Simulation summary

CCSD(T)//ωB97X-D3(BJ) gives dissociative electron ionisation of an isolated SiF(OH)2 molecule into SiF(OH)⁺, neutral OH and 2 outgoing electrons (remark: not checked against measurements) a thermochemical threshold at 0 K of 13.29 eV. r²SCAN-D4//ωB97X-D3(BJ) predicts that electron ionization of gaseous Zn(NH2)2 with neutral loss of Zn(NH2) to leave NH2⁺ and 2 free electrons (remark: not checked against measurements) has a thermochemical threshold at 0 K of 14.52 eV. r²SCAN-D4//ωB97X-D3(BJ) predicts that the gas-phase dissociative ionization e⁻ + SiCl(OMe) → Si(OMe) + Cl⁺ + 2 e⁻ (remark: not checked against measurements) has a thermochemical threshold at 0 K of 17.66 eV. CCSD(T)//ωB97X-D3(BJ) predicts that the capture of a free electron by vapor-phase TiCl(NH2) with dissociation to TiCl⁻ + NH2 (remark: not checked against measurements) has a thermochemical threshold at 0 K of 2.91 eV. ωB97M-V//ωB97X-D3(BJ) predicts that the gas-phase dissociative ionization e⁻ + ZrCl3(OEt) → ZrCl3⁺ + OEt + 2 e⁻ (remark: not checked against measurements; a structure keeps a stray imaginary mode) has a thermochemical threshold at 0 K of 12.83 eV. B2GP-PLYP-D3(BJ)//ωB97X-D3(BJ) gives the gas-phase dipolar dissociation e⁻ + ReO → Re⁺ + O⁻ + e⁻ (remark: not checked against measurements; a ground state's spin is unsure; lacks the spin-orbit correction) a thermochemical threshold at 0 K of 11.51 eV. ωB97M-V//ωB97X-D3(BJ) gives the gas-phase dissociative electron attachment e⁻ + SiMe → Si⁻ + CH3 (remark: not checked against measurements) a thermochemical threshold at 0 K of 1.75 eV. r²SCAN-D4//ωB97X-D3(BJ) predicts that the electron-induced loss of a singly charged chlorine cation from gas-phase MgCl(NH2) leaving neutral Mg(NH2) and 2 free electrons (remark: not checked against measurements) has a thermochemical threshold at 0 K of 17.81 eV. PBE0-D3(BJ)//ωB97X-D3(BJ) predicts that the gas-phase dissociative ionization e⁻ + ReO(OMe) → Re(OMe) + O⁺ + 2 e⁻ (remark: not checked against measurements) has a thermochemical threshold at 0 K of 20.83 eV. ωB97M-V//ωB97X-D3(BJ) predicts that electron ionization of gaseous Ru(OH)2 with neutral loss of Ru(OH) to leave OH⁺ and 2 free electrons (remark: not checked against measurements) has a thermochemical threshold at 0 K of 16.85 eV. r²SCAN-D4//ωB97X-D3(BJ) predicts that the electron-induced loss of a singly charged oxygen cation from gas-phase SnOBr leaving neutral SnBr and 2 free electrons (remark: not checked against measurements) has a thermochemical threshold at 0 K of 17.25 eV. r²SCAN-D4//ωB97X-D3(BJ) predicts that the gas-phase dissociative ionization e⁻ + InMe2(NCO) → InMe(NCO)⁺ + CH3 + 2 e⁻ (remark: not checked against measurements) has a thermochemical threshold at 0 K of 9.44 eV. ωB97M-V//ωB97X-D3(BJ) predicts that the gas-phase dissociative ionization e⁻ + NiCl2(NCMe) → NiCl2⁺ + MeCN + 2 e⁻ (NCMe: acetonitrile) (remark: not checked against measurements; a ground state's spin is unsure; spin-contaminated) has a thermochemical threshold at 0 K of 12.29 eV. CCSD(T)//ωB97X-D3(BJ) gives the dipolar dissociation (DD) channel e⁻ + GeH(OH)2 → [OH]⁻ + [GeH(OH)]⁺ + e⁻ (gas phase) (remark: not checked against measurements) a thermochemical threshold at 0 K of 10.07 eV. B2GP-PLYP-D3(BJ)//ωB97X-D3(BJ) predicts that the gas-phase dissociative ionization e⁻ + Al(CH2SiMe3)Cl2 → AlCl2 + CH2SiMe3⁺ (rearranged) + 2 e⁻ (remark: not checked against measurements) has a thermochemical threshold at 0 K of 10.08 eV. r²SCAN-D4//ωB97X-D3(BJ) gives the gas-phase dissociative electron attachment e⁻ + InCl(OMe) → In(OMe) + Cl⁻ (remark: not checked against measurements) a thermochemical threshold at 0 K of -1.34 eV.